Computed values

The reaction Ru(EtCp)(NC4H4) → Ru(EtCp)* + NC4H4* (Ru(EtCp)(NC4H4) = (ethylcyclopentadienyl)(pyrrolyl)ruthenium) at a full inhibitor layer of acetylacetone (enol) (bound by Hacac → C5H7O2* + ½ H2; 3.4 per nm²) on bare TiN(100) slab (1.78 nm² cell) was studied in optB88-vdW//r2SCAN+rVV10 (remark: not checked against measurements; a surface atom is drawn up, over an unknown barrier; from a constrained structure, not a true saddle; its electronic state is in doubt), where its transition-state energy (relative to the separated reactants) equals 5.83 eV, its activation barrier (from the adsorbed state) equals 6.56 eV and its shift of the transition-state energy by the inhibitor (inhibited less uninhibited surface, each at its best site) equals 6.43 eV. The reaction C2H3O2* → C2H3O* + O* at a full inhibitor layer of acetic acid (bound by AcOH → C2H3O2* + ½ H2; 7.4 per nm²) on bare W(110) slab (1.48 nm² cell) was studied in transition-state theory on optB88-vdW//r2SCAN+rVV10 (remark: r2SCAN+rVV10 missed its lab check on layers' densities and losses; faster ways of decomposing weren't searched; the loss may only thin the layer; the product can fall back, so it assumes a further step that takes 1 s; the products may lie far above their lowest places; with estimated vibrations), where its log10 of the net rate per site in s⁻¹, ignoring competing reactions (150 °C) equals -22.4, its log10 of the net rate per site in s⁻¹, ignoring competing reactions (250 °C) equals -18.1, its log10 of the net rate per site in s⁻¹, ignoring competing reactions (350 °C) equals -15.3 and its log10 of the net rate per site in s⁻¹, ignoring competing reactions (450 °C) equals -13.2. Within HSE06-D3(BJ)//r2SCAN+rVV10, the reaction O-H* + Hf(NMe2)4 → O-Hf(NMe2)3* + HNMe2 (Hf(NMe2)4 = tetrakis(dimethylamido)hafnium) at a full inhibitor layer of butyl(dimethylamino)dimethylsilane (bound by SiMe2(nBu)(NMe2) + H* → SiC6H15* + C2H7N; 2.5 per nm²) on amorphous HfO2 with 6.7 OH per nm² (1.19 nm² cell) (remark: not checked against measurements; a surface atom is drawn up, over an unknown barrier; an unconfirmed saddle; one patch of a glass that a learned potential made) is found to have a transition-state energy (relative to the separated reactants) of 2.13 eV, an activation barrier (from the adsorbed state) of 2.97 eV and a shift of the transition-state energy by the inhibitor (inhibited less uninhibited surface, each at its best site) of 4.18 eV. The reaction O-[C3H9Si]* + Al(iBu)3 → O-Al(iBu)2* + [C3H9Si]iBu (Al(iBu)3 = triisobutylaluminium) at a full inhibitor layer of (dimethylamino)trimethylsilane (bound by SiMe3(NMe2) + H* → SiC3H9* + C2H7N; 2.8 per nm²), less one molecule per cell, on a-SiO2 (4.1 OH/nm²) (1.45 nm² cell) was studied in r2SCAN+rVV10 (remark: not checked against measurements; one patch of a glass that a learned potential made; the slab has a lower form), where its transition-state energy (relative to the separated reactants) equals 1.42 eV and its activation barrier (from the adsorbed state) equals 2.50 eV. Within transition-state theory on optB88-vdW//r2SCAN+rVV10, the reaction Ru(EtCp)2 → Ru(EtCp)* + EtCp* (Ru(EtCp)2 = bis(ethylcyclopentadienyl)ruthenium) at a full inhibitor layer of 1-hexene (bound by BuCHCH2 → C6H11* + ½ H2; 2.7 per nm²), less one molecule per cell, on bare Cu(111) slab (1.48 nm² cell, gas at 10 Pa) (remark: not checked against measurements; from a constrained structure, not a true saddle; the inhibitors move aside, over an unknown barrier; with estimated vibrations) is found to have a log10 of the rate constant of the reaction from the adsorbed state in s⁻¹ (250 °C) of -4.4. Tris(acetylacetonato)ruthenium adsorbed on bare Ru(0001) (1.57 nm² cell) was studied in r2SCAN+rVV10 (remark: crowded by its periodic images; the adsorbed molecule has a nearly broken bond), where its shortest distance from the molecule's Ru to the surface's Ru equals 2.56 Å, its shortest distance from the molecule's O to the surface's Ru equals 2.08 Å, its shortest distance from the molecule's C to the surface's Ru equals 2.20 Å, its elongation of the molecule's most stretched Ru-O bond on adsorption equals 118 % and its net Bader charge of the adsorbed molecule equals -1.38 e. Within r2SCAN+rVV10, HfCl4 adsorbed on Si(100)-(2×1) surface with one NH2 and one H per dimer and all NH2 groups aligned on one side of the row (1.18 nm² cell) is found to have a change in the cell's dipole moment on adsorption (positive if its positive end points outward) of -0.93 e Å, a zero-point correction to the adsorption energy of 0.11 eV and a harmonic entropy of adsorption (250 °C, 1 bar) of -201 J/(mol K). The reaction Ru(tmm)(CO)3 → Ru(tmm)(CO)2* + CO (Ru(tmm)(CO)3 = tricarbonyl(trimethylenemethane)ruthenium) at a full inhibitor layer of acetic acid (bound by AcOH + OH* → C2H3O2* + H2O; 4.1 per nm²) on amorphous MoO3 with 4.1 OH per nm² (a model of molybdenum's native oxide) (1.46 nm² cell, gas at 10 Pa) was studied in transition-state theory on rev-vdW-DF2//r2SCAN+rVV10 (remark: not checked against measurements; a structure isn't fully relaxed; from a constrained structure, not a true saddle; one patch of a glass that a learned potential made; the reference layer relaxed to a lower form; with estimated vibrations), where its log10 of the rate constant of the reaction from the adsorbed state in s⁻¹ (250 °C) equals -2.2 and its log10 of the reverse rate constant in s⁻¹ (250 °C) equals 6.0. Within transition-state theory on r2SCAN+rVV10, dicarbonyl(methylcyclopentadienyl)(nitrosyl)molybdenum adsorbed on a-Ta2O5 (4.7 OH/nm²) (1.27 nm² cell, gas at 10 Pa) (remark: not checked against measurements; one patch of a glass that a learned potential made; the slab has a lower form) is found to have a log10 of the equilibrium fractional coverage by the intact molecule, ignoring reactions (250 °C) of -3.3. The reaction O-H* + Ru(PhEt)(Et-chd) → O-Ru(Et-chd)(PhEt·H)* (Ru(PhEt)(Et-chd) = (1-ethyl-1,4-cyclohexadiene)(ethylbenzene)ruthenium) on 4H-SiC(0001) with each outermost Si atom capped by a single OH (0.98 nm² cell, gas at 10 Pa) was studied in transition-state theory on optB88-vdW//r2SCAN+rVV10 (remark: r2SCAN+rVV10 missed its lab check on sticking probabilities; a lower path may exist; crowded by its periodic images; on the hexagonally stacked one of this polytype's two terraces; with estimated vibrations), where its log10 of the rate constant of the reaction from the adsorbed state in s⁻¹ (250 °C) equals -8.2. Within transition-state theory on r2SCAN+rVV10, H2 adsorbed on a-Al2O3/O-Mo(PhEt)(PhEt·H)* with 7.2 OH nm⁻², formed via O-H* + Mo(PhEt)2 → O-Mo(PhEt)(PhEt·H)* (2.22 nm² cell) (remark: not checked against measurements; one patch of a glass that a learned potential made; the slab has a lower form) is found to have a log10 of the prefactor of molecular desorption in s⁻¹ (250 °C) of 12.4, a log10 of the rate constant of molecular desorption in s⁻¹ (150 °C) of 12.8, a log10 of the rate constant of molecular desorption in s⁻¹ (250 °C) of 12.8, a log10 of the rate constant of molecular desorption in s⁻¹ (350 °C) of 12.7 and a log10 of the rate constant of molecular desorption in s⁻¹ (450 °C) of 12.6. Within transition-state theory on optB88-vdW//r2SCAN+rVV10, the reaction C4H12NOSi* + H2 → C4H13NOSi + H* at a full inhibitor layer of bis(dimethylamino)dimethylsilane (bound by SiMe2(NMe2)2 + H* → SiC4H12N* + C2H7N; 2.8 per nm²) on native cobalt oxide, modelled as wurtzite CoO(0001) with 5.7 bridging OH/nm² (1.40 nm² cell, gas at 10 Pa) (remark: r2SCAN+rVV10 missed its lab check on layers' densities and losses; this method nearly closes the oxide's gap) is found to have a Arrhenius activation energy of the reaction from the adsorbed state (250 °C) of 0.66 eV, a log10 of the rate constant of the reaction from the adsorbed state in s⁻¹ (250 °C) of 3.0, a log10 of the reverse rate constant in s⁻¹ (250 °C) of 12.5, a Arrhenius activation energy of desorption of the gaseous product (250 °C) of 0.80 eV, a log10 of the rate constant of desorption of the gaseous product in s⁻¹ (250 °C) of 12.3 and a log10 of the reaction probability per collision (250 °C) of -9.1. Within rev-vdW-DF2//r2SCAN+rVV10, the reaction Ru(chd)(CO)2* + H2 → RuH(CO)2(chd·H)* (and then RuC8H10O2 leaves to the gas) on β-Si3N4(0001) with 6.0 OH and 6.0 NH per nm², carrying the product of Ru(chd)(CO)3 → Ru(chd)(CO)2* + CO (1.50 nm² cell) (remark: not checked against measurements; a higher saddle may lie on the way; a lower path may exist; an unconfirmed saddle; the adsorbed and transition states count from slightly different forms of the surface; the reference surface relaxed to a lower form; the saddle may be that of another motion; the slab has a lower form) is found to have an activation barrier (from the adsorbed state) of 0.85 eV and a largest barrier from a minimum on the path itself of 1.00 eV. Within transition-state theory on optB88-vdW//r2SCAN+rVV10 (no better than guessing on published processes), the initial uptake of RuO4 with no inhibitor on bare Ru(0001) versus β-Si3N4(0001) with 6.0 Si-H and 6.0 NH per nm² (precursor at 10 Pa) (remark: r2SCAN+rVV10 missed its lab check on sticking probabilities; first steps on ideal surfaces, not a film's selectivity; this approach missed its lab check on selectivity; uptake on Ru(0001) may be too high) is found to have a log10 of the uptake rate on Ru(0001) over that on H-terminated Si3N4 (150 °C) of 0.7, a log10 of the uptake rate on Ru(0001) over that on H-terminated Si3N4 (250 °C) of 1.1 and a log10 of the uptake rate on Ru(0001) over that on H-terminated Si3N4 (350 °C) of 1.4.